Simulation summary

We ran DFT (LDA) on scandium sesquitelluride (space group C2/c) and found that its density of states N(E) averaged over approximately EF ± 0.2 eV is 0.051 states/eV per atom.
We ran hybrid DFT (HSE06) on Mo₃Bi (space group Pm3̄n) (remark: doubtful) and found that its density of states N(E) averaged over approximately EF ± 0.2 eV is 0.442 states/eV per atom.
When Ag2CdPbS2Se2 (space group Fmm2) (+1.2% shear strain between [100] and [010]) is calculated with DFT (LDA), the density of states N(E) averaged over approximately EF ± 0.2 eV is 0.284 states/eV per atom, the strain energy per atom is 0.060 meV atom⁻¹ and the τ_shear is 0.063 GPa.
When SrPd₂SiP (space group I4mm) is calculated with r2SCAN+SOC, the density of states N(E) averaged over approximately EF ± 0.2 eV is 0.418 states/eV per atom.
When ScAgCuIn (space group F4̄3m) (biaxial ε∥ = -2%, (001) plane) is calculated with hybrid DFT (HSE06), the density of states N(E) averaged over approximately EF ± 0.2 eV is 0.296 states/eV per atom, the mean carrier speed at the Fermi energy is 7.209 10⁵ m/s, the strain energy per atom is 3.517 meV atom⁻¹ and the mean in-plane stress σ∥ (positive = tensile) is -1.521 GPa.
When Hf₂In₂N (space group R3̄m) is calculated with hybrid DFT (HSE06), the density of states N(E) averaged over approximately EF ± 0.2 eV is 0.300 states/eV per atom.
When Ba₂PtAu (space group Amm2) is calculated with N12, the density of states N(E) averaged over approximately EF ± 0.2 eV is 0.544 states/eV per atom and the mean carrier speed at the Fermi energy is 5.218 10⁵ m/s.
When titanium(II) sulfide (space group P6̄m2) is calculated with r2SCAN-L, the density of states N(E) averaged over approximately EF ± 0.2 eV is 0.180 states/eV per atom and the mean carrier speed at the Fermi energy is 2.229 10⁵ m/s.
We ran DFT (r2SCAN) on Hf₂V₂C₃N (space group Pmmm) and found that its density of states N(E) averaged over approximately EF ± 0.2 eV is 0.372 states/eV per atom.
We ran GAM on SrAuZnGa₂ (space group I4̄m2) and found that its density of states N(E) averaged over approximately EF ± 0.2 eV is 0.480 states/eV per atom.
We ran GFN1-xTB (tight binding) on Zr2Se (space group P63/mmc) (remark: doubtful: it relaxed to a cell whose proportions differ from the given one's by over 8%) and found that its density of states N(E) averaged over approximately EF ± 0.2 eV is 3.872 states/eV per atom.
We ran rMS-RPBEl on CaCdSn (space group P6₃mc) (using the SrCdSn cell parameters) and found that its density of states N(E) averaged over approximately EF ± 0.2 eV is 0.140 states/eV per atom.
We ran vdW-DF3-opt1 on Hf₂CGe (space group R3m) and found that its density of states N(E) averaged over approximately EF ± 0.2 eV is 0.414 states/eV per atom and its mean carrier speed at the Fermi energy is 5.675 10⁵ m/s.
When FeAl₂Si (space group P6₃/mmc) is calculated with PBEsol+SOC, the density of states N(E) averaged over approximately EF ± 0.2 eV is 0.359 states/eV per atom.
We ran r2SCAN-L on YCdCu (space group I4mm) (using the YAgCu cell parameters) and found that its density of states N(E) averaged over approximately EF ± 0.2 eV is 0.548 states/eV per atom and its mean carrier speed at the Fermi energy is 4.221 10⁵ m/s.
We ran DFT (LDA) on Pt₂Rh (space group P3̄m1) and found that its density of states N(E) averaged over approximately EF ± 0.2 eV is 1.769 states/eV per atom and its mean carrier speed at the Fermi energy is 3.802 10⁵ m/s.
We ran r2SCAN+SOC on hexagonal Pd₂Ge (space group P6̄2m) and found that its density of states N(E) averaged over approximately EF ± 0.2 eV is 0.239 states/eV per atom.
We ran DFT (r2SCAN) on Ba₂PdCuP₂ (space group P6̄m2) and found that its density of states N(E) averaged over approximately EF ± 0.2 eV is 0.238 states/eV per atom, its intraband plasma frequency ωp (isotropic average) is 3.282 eV, its Drude ħω_p (ab-plane component) is 4.017 eV, its free-carrier plasma energy in the c direction is 0.179 eV, its direction-averaged ρλ is 31.87 10⁻¹⁶ Ω m² and its ab-plane ρ × λ is 21.27 10⁻¹⁶ Ω m².
We ran AM05 on AgInAu₂Sn₂ (space group R3m) and found that its density of states N(E) averaged over approximately EF ± 0.2 eV is 0.323 states/eV per atom.
We ran DFT (PBEsol) on SrCa₂LaRh (space group P4/mmm) and found that its density of states N(E) averaged over approximately EF ± 0.2 eV is 0.856 states/eV per atom, its polycrystalline shear modulus in the Voigt-Reuss-Hill approximation is 16.79 GPa, its E_Hill is 42.71 GPa, its elastic modulus C11 is 52.03 GPa, its elastic modulus C12 is 15.22 GPa and its elastic modulus C13 is 19.34 GPa.
When ordered Zr₀.₂₅Hf₀.₇₅C (space group Cmmm) is calculated with BLYP, the density of states N(E) averaged over approximately EF ± 0.2 eV is 0.139 states/eV per atom.
When Ti₃C₂ (space group P3̄m1) is calculated with hybrid DFT (HSE06), the density of states N(E) averaged over approximately EF ± 0.2 eV is 0.508 states/eV per atom.
When ordered AlTe₀.₅S₀.₅ (space group R3m) is calculated with DFT (LDA), the density of states N(E) averaged over approximately EF ± 0.2 eV is 0.276 states/eV per atom and the mean carrier speed at the Fermi energy is 6.809 10⁵ m/s.
When Mo₂CSi (space group P6₃/mmc) (using the Ti₂CSi cell parameters) is calculated with mBEEF, the density of states N(E) averaged over approximately EF ± 0.2 eV is 0.607 states/eV per atom.
When ZnTlAsSe (space group R3m) is calculated with DFT (r2SCAN), the density of states N(E) averaged over approximately EF ± 0.2 eV is 0.024 states/eV per atom.
We ran PBEsol+D3 on LaAl₂Si₂ (space group P3̄m1) and found that its density of states N(E) averaged over approximately EF ± 0.2 eV is 0.380 states/eV per atom.
We ran optB88-vdW on CdLa₃O (space group Pm3̄m) ([110] axis strained uniaxially by +1%) (remark: doubtful) and found that its density of states N(E) averaged over approximately EF ± 0.2 eV is 0.683 states/eV per atom.
When Ni₂Cu₃Al₃ (space group P6̄2m) is calculated with HSE12s, the density of states N(E) averaged over approximately EF ± 0.2 eV is 0.217 states/eV per atom.
We ran DFT (PBEsol) on CuNiCo₄ (space group F4̄3m) (using the TiNiCo₄ cell parameters) and found that its density of states N(E) averaged over approximately EF ± 0.2 eV is 1.453 states/eV per atom, its spin polarization around the Fermi energy is -76.30 % and its highest spin moment of any atom is 1.760 Bohr magnetons.
We ran DFT (PBEsol) on In2PdNi (space group P4/mmm) and found that its density of states N(E) averaged over approximately EF ± 0.2 eV is 0.401 states/eV per atom and its mean carrier speed at the Fermi energy is 7.865 10⁵ m/s.
When Ta₄Pd (space group I4/mmm) is calculated with revTPSS, the density of states N(E) averaged over approximately EF ± 0.2 eV is 0.997 states/eV per atom.
When Rb₂InBi (space group Cmcm) is calculated with hybrid DFT (HSE06), the density of states N(E) averaged over approximately EF ± 0.2 eV is 0.678 states/eV per atom.